First-principles data

At the ωB97M-V/SMD//B3LYP-D4 level, the aqueous oxidation of the Si-H bond of Si(CH3)3-H (a cluster model of hydrogen-rich SiC or SiCO) by HO2⁻ (3 further explicit waters, etchant at 1 mol/L, multistep oxidation) (remark: this method missed its lab check) shows a Gibbs free energy of the reactant complex relative to the separated reactants at 25 °C of 18.4 kJ mol⁻¹, a Gibbs energy of activation for TS1 measured from the separated reactants (Si-O formation and H transfer, 25 °C) of 101.2 kJ mol⁻¹, a Gibbs free energy at 25 °C of adduct intermediate Int1 referenced to the infinitely separated reactants of 90.3 kJ mol⁻¹, a relative free energy of TS2 at 25 °C (Si-H cleavage, separated reactants taken as zero) of 94.6 kJ mol⁻¹, a ΔG(IM2) relative to isolated reactants (bond cleaved, new group on central atom, T = 25 °C) of 36.1 kJ mol⁻¹ and a ΔG of TS3 relative to separated reactants (H–O formation, O–O scission, 25 °C) of 111.5 kJ mol⁻¹.
According to ωB97M-V/SMD//B3LYP-D4, the aqueous cleavage of the Si-H bond of SiH(NH2)2-H (a cluster model of hydrogen-rich nitride or polysilazane) by F⁻ (3 further explicit waters, etchant at 1 mol/L, associative path) (remark: this method missed its lab check) has a Gibbs free energy of the reactant complex relative to the separated reactants at 25 °C of 33.1 kJ mol⁻¹, a Gibbs activation energy ΔG‡ of TS1 measured from the separate reactants (2 H transfers with formation of the Si-O bond, 25 °C) of 88.9 kJ mol⁻¹, a Gibbs free energy at 25 °C of adduct intermediate Int1 referenced to the infinitely separated reactants of 8.3 kJ mol⁻¹, a Gibbs energy at 25 °C of the second transition state, where the silicon–fluorine bond forms, referenced to infinitely separated reactants of 62.5 kJ mol⁻¹, a ΔG(IM2) relative to isolated reactants (adduct, T = 25 °C) of 33.5 kJ mol⁻¹ and a TS3 free energy vs. free reactants (Si-H bond rupture, 25 °C) of 80.2 kJ mol⁻¹.
At the ωB97M-V/SMD//B3LYP-D4 level, the aqueous cleavage of the Si-O bond of Si(OH)2F-OH by water (3 further explicit waters, in pure water, associative path) (remark: this method missed its lab check) shows a Gibbs free energy of the reactant complex relative to the separated reactants at 25 °C of 5.4 kJ mol⁻¹, an activation free energy from the separated reactants to the first transition state (Si–O bond formation) at 25 °C of 34.1 kJ mol⁻¹, a Gibbs free energy at 25 °C of adduct intermediate Int1 referenced to the infinitely separated reactants of 33.7 kJ mol⁻¹, a relative Gibbs energy of TS2 (2 H transfers, 25 °C, separated reactants = 0) of 59.5 kJ mol⁻¹, a ΔG(IM2) relative to isolated reactants (adduct, T = 25 °C) of 47.5 kJ mol⁻¹ and a relative free energy ΔG of the adduct INT3 at 25 °C with the separated reactants as reference of 30.4 kJ mol⁻¹.
At the LC-ωPBE-D3(BJ)/SMD//B3LYP-D4 level, Si–N bond cleavage in the silicon nitride cluster model Si(NH₂)₂(OH)-N(SiH₃)₂ by two HF molecules in aqueous solution (3 further explicit waters, etchant at 1 mol/L, its parts already together, associative path) (remark: this method missed its lab check) shows a Gibbs free energy of the reactant complex relative to the separated reactants at 25 °C of -6.1 kJ mol⁻¹, a Gibbs energy of activation for TS1 measured from the separated reactants (Si-F formation and H transfer, 25 °C) of 14.8 kJ mol⁻¹, a Gibbs free energy at 25 °C of adduct intermediate Int1 referenced to the infinitely separated reactants of -30.3 kJ mol⁻¹, a relative Gibbs energy of TS2 (2 H transfers, 25 °C, separated reactants = 0) of -20.7 kJ mol⁻¹, a ΔG(IM2) relative to isolated reactants (adduct, T = 25 °C) of -74.0 kJ mol⁻¹ and a free-energy change at 25 °C on going from the isolated reactants to the third transition state (formation of the Si-F bond) of -47.8 kJ mol⁻¹.